First-principles data

Pt5InAs (space group P4/mmm)
functional: r2SCAN+rVV10
V/N: 16.2 Å3/atom